First-principles data

Rh(EtCp)(chd) adsorbed on Rh(100), chd: 1,3-cyclohexadiene by rev-vdW-DF2 => shortest bond from adsorbate C to surface Rh 2.17 Å, longest C-C bond length within the adsorbate 1.54 Å, longest Rh-C bond length within the adsorbate 2.48 Å